dissociation of BH$_2$OC(CF$_3$)(CHC(CF$_3$)(O))* into hfac* and BH$_2$* on the Ru(0001) surface, hfac: hexafluoroacetylacetonate
functional: harmonic transition-state theory on rev-vdW-DF2
remark: this method missed its lab check on barriers; a lower, chelated state may have been missed
log₁₀ of the forward rate constant k$_f$ (s⁻¹) at 200 °C: 5.7
log₁₀ of the forward rate constant k$_f$ (s⁻¹) at 300 °C: 7.0
log₁₀ of the forward rate constant k$_f$ (s⁻¹) at 400 °C: 7.9

HI* → H* + I* on CH$_2$CHCH$_2$-precovered Mo(110) (2.7 CH$_2$CHCH$_2$/nm²), 1.12 nm² cell
functional: harmonic transition-state theory on optB88-vdW//rev-vdW-DF2
remark: the same calculation in rev-vdW-DF2 missed its lab check on clean surfaces' barriers
log₁₀ of the forward rate constant k$_f$ (s⁻¹) at 200 °C: 10.0
log₁₀ of the forward rate constant k$_f$ (s⁻¹) at 300 °C: 10.6
log₁₀ of the forward rate constant k$_f$ (s⁻¹) at 400 °C: 10.9
log10 of the backward rate constant in site⁻¹ s⁻¹ at 300 °C and unit coverages: -10.4

Langmuir–Hinshelwood step IrCl(CO)$_3$* + Al* → Ir(CO)$_3$* + AlCl* on the (111) surface of Ir precovered with 11.6 Al per nm², 1.03 nm² cell
functional: harmonic transition-state theory on r2SCAN+rVV10//rev-vdW-DF2
remark: the same calculation in rev-vdW-DF2 missed its lab check on clean surfaces' barriers; the surface itself rearranges; an adsorbed state may be short-lived; it may split as it lands; the layer rearranges into a higher form than its reference, and a lower one may exist; the barrier may be too high, as the path starts above the reactants' lowest state; the search may have missed a lower arrangement of the layer; the path may rise further; only an estimate, as no saddle converged; may be too fast, as any rise to the separated fragments isn't counted
log10 of the forward rate constant in s⁻¹ at 200 °C, per site at unit coverages: -9.4
log10 of the forward rate constant in s⁻¹ at 300 °C, per site at unit coverages: -5.6
log10 of the forward rate constant in s⁻¹ at 400 °C, per site at unit coverages: -2.8

loss of one H atom from adsorbed RhH(CO)$_4$ to the Rh(111) surface, leaving Rh(CO)$_4$* and H*, at a hydrogen precoverage of 9.9 atoms per nm², 1.01 nm² cell
functional: harmonic transition-state theory on optB88-vdW//rev-vdW-DF2
remark: the same calculation in rev-vdW-DF2 missed its lab check on clean surfaces' barriers; an adsorbed state may be short-lived; it may split as it lands; may be too fast, as any rise to the separated fragments isn't counted
log₁₀ of the forward rate constant k$_f$ (s⁻¹) at 200 °C: 13.0
log₁₀ of the forward rate constant k$_f$ (s⁻¹) at 300 °C: 13.1
log₁₀ of the forward rate constant k$_f$ (s⁻¹) at 400 °C: 13.1

reaction iPr-amd* → CH3CH(CH3)NC(CH3)N* + CH3CHCH3* on Al/Cu-terminated θ-CuAl2(101), iPr-amd: N,N'-diisopropylacetamidinate
functional: harmonic transition-state theory on r2SCAN+rVV10//rev-vdW-DF2
remark: the same calculation in rev-vdW-DF2 missed its lab check on barriers
log₁₀ of the forward rate constant k$_f$ (s⁻¹) at 200 °C: -3.8
log₁₀ of the forward rate constant k$_f$ (s⁻¹) at 300 °C: -0.7
log₁₀ of the forward rate constant k$_f$ (s⁻¹) at 400 °C: 1.5
log10 of the backward rate constant in site⁻¹ s⁻¹ at 300 °C and unit coverages: -8.1

reaction Al(CH3)2(Cp)* → Al(CH3)(Cp)* + CH3* on Al-terminated NiAl(100)
functional: harmonic transition-state theory on r2SCAN+rVV10//rev-vdW-DF2
remark: the same calculation in rev-vdW-DF2 missed its lab check on barriers; an adsorbate's ring lies on the surface, and has nearly left its metal
log₁₀ of the forward rate constant k$_f$ (s⁻¹) at 200 °C: 8.1
log₁₀ of the forward rate constant k$_f$ (s⁻¹) at 300 °C: 9.0
log₁₀ of the forward rate constant k$_f$ (s⁻¹) at 400 °C: 9.6
log10 of the backward rate constant in site⁻¹ s⁻¹ at 300 °C and unit coverages: 6.0

reaction Ru(dmbd)(CO)3* → Ru(CH3C(CH2)C(CH2)CH2)(CO)3* + H* on Al-terminated RuAl(100) precovered with 1.9 CH3CH(CH2)CH3 per nm², 1.61 nm² cell, dmbd: 2,3-dimethylbutadiene
functional: harmonic transition-state theory on r2SCAN+rVV10//rev-vdW-DF2
remark: the same calculation in rev-vdW-DF2 missed its lab check on clean surfaces' barriers; DFT didn't follow the whole path; may be too fast, as any rise to the separated fragments isn't counted
log₁₀ of the forward rate constant k$_f$ (s⁻¹) at 200 °C: 0.8
log₁₀ of the forward rate constant k$_f$ (s⁻¹) at 300 °C: 2.7
log₁₀ of the forward rate constant k$_f$ (s⁻¹) at 400 °C: 4.1